First-principles data

With HSE06 on r²SCAN geometries, we obtain for a Ga atom (bonded to 4 O at 1.83 to 1.88 Å) in amorphous In-Ga-Zn oxide (In:Ga:Zn = 1:1:2) (defect-free, quenched sample 6) (remark: such values missed their lab check; a learned potential made the glass) a ⁷¹Ga quadrupole coupling constant (C_Q) of -11.3 MHz.
Calculations on a Ga atom (with a share of the trapped electrons; neighbours O at 1.86, 1.91 and 2.17 Å; nearest metal Ga at 2.53 Å; 2.53 Å from the defect) at interstitial H (charge -1; as a hydroxyl; nearest metals Zn at 2.4 Å, Zn at 2.5 Å, Ga at 2.5 Å, Zn at 2.9 Å and Zn at 3.1 Å) in a-InGaZnO4 (cooling rate 270 K/ps) with r2SCAN meta-GGA (remark: such values missed their lab check; a learned potential made the glass; metals trap two of the electrons, and in HSE06 such forms are almost never as stable as charge +1) yield a ⁷¹Ga quadrupole coupling constant (C_Q) of 36.7 MHz and an EFG asymmetry parameter η of 0.80.
With HSE06 on r²SCAN geometries, we obtain for a Ga atom (bonded to 5 O; to 4 O without the defect; 3.45 Å from the defect) at an O vacancy holding one H (charge +1; as H on metal; the missing O was bonded to 2 In and 1 Zn; nearest metals In at 2.0 Å, Zn at 2.1 Å, In at 2.1 Å, Ga at 3.5 Å and In at 3.5 Å) in amorphous In-Ga-Zn oxide (In:Ga:Zn = 4:2:3) (remark: such values missed their lab check; a learned potential made the glass; the sign means little, as η is near 1) a ⁷¹Ga quadrupole coupling constant (C_Q) of 18.1 MHz.
With r2SCAN meta-GGA, we obtain for a Ga atom (bonded to 5 O at 1.88 to 2.01 Å) (the lower in coupling of 2 such) in a-GaZnO (Ga:Zn = 5:1) (quenched structure 1, no defects) (remark: such values missed their lab check; a learned potential made the glass) a ⁷¹Ga quadrupole coupling constant (C_Q) of -16.5 MHz and an EFG asymmetry parameter η of 0.84.
Calculations on a Ga atom (bonded to 5 O; 3.11 Å from the defect) at an O vacancy holding two H (charge 0; as two H on metals; the missing O was bonded to 1 In and 2 Ga; nearest metals Ga at 1.8 Å, In at 2.1 Å, Ga at 2.5 Å, Zn at 3.3 Å and Ga at 3.4 Å) in non-crystalline In–Ga–Zn oxide with [In]:[Ga]:[Zn] = 2:3:1 with HSE06 on r²SCAN geometries (remark: such values missed their lab check; a learned potential made the glass) yield a ⁷¹Ga quadrupole coupling constant (C_Q) of -22.1 MHz.
With r2SCAN meta-GGA, we obtain for a Ga atom (bonded to 4 O at 1.82 to 1.88 Å) in amorphous Ga2O3 (defect-free, quenched sample 3) (remark: such values missed their lab check; a learned potential made the glass) a ⁷¹Ga quadrupole coupling constant (C_Q) of 23.5 MHz and an EFG asymmetry parameter η of 0.10.
With LAK on r²SCAN geometries, we obtain for a Ga atom (bonded to 5 O; 3.28 Å from the defect) at interstitial H (charge +1; as a hydroxyl; nearest metals Ga at 2.4 Å, Ga at 2.4 Å, Ga at 2.7 Å, Ga at 2.8 Å and Ga at 3.0 Å) in a-InGaO (In:Ga = 1:2) (remark: such values missed their lab check; a learned potential made the glass; includes a lasting rearrangement of the glass) a ⁷¹Ga quadrupole coupling constant (C_Q) of -13.8 MHz.
Calculations on a Ga atom (bonded to 5 O; 3.75 Å from the defect) at interstitial H (charge -1; as a hydroxyl; nearest metals In at 2.5 Å, Zn at 2.5 Å, In at 2.9 Å, Zn at 3.0 Å and In at 3.2 Å) in non-crystalline In–Ga–Zn oxide with [In]:[Ga]:[Zn] = 2:2:1 with HSE06 on r²SCAN geometries (remark: such values missed their lab check; a learned potential made the glass; metals trap two of the electrons, and in HSE06 such forms are almost never as stable as charge +1; includes a lasting rearrangement of the glass) yield a ⁷¹Ga quadrupole coupling constant (C_Q) of 12.7 MHz.